Calculated properties

InGaZnO4 quenched into the amorphous state at 3 K ps⁻¹, O atom (neighbours Zn at 1.92 Å (which has 4 O), Zn at 1.95 Å (5 O), In at 2.33 Å (5 O)), defect-free, quenched sample 2, 1 eV broadening, energy scale calibrated to ZnO's measured peak | r2SCAN with a full core hole (remark: not checked against measurements; a learned potential made the glass) | O K-edge XANES peak height (absolute cross section, peak 1 of 3) 0.99 Mb | cross section at the 2nd of 3 maxima in the O K-edge NEXAFS 0.51 Mb | maximum cross-section of the 3rd of 3 peaks in the O K-edge absorption spectrum 0.54 Mb
α-cristobalite SiO2(101) with 4.9 F per nm², etch step (*O)3SiF + H(g) → (*O)2SiHF + *O• (H• breaking the Si-O back bond, from the Si side), 1.63 nm² cell | HSE06-D3(BJ)//r2SCAN+rVV10 | computed E_g of the thin slab before reaction, surface states included 8.23 eV | highest occupied orbital energy of the initial slab on the absolute vacuum scale -10.3 eV | E_LUMO − E_vac of the slab before reaction -2.07 eV | computed gap between the highest occupied and lowest unoccupied levels of the thin slab with adsorbed products, including surface states 3.54 eV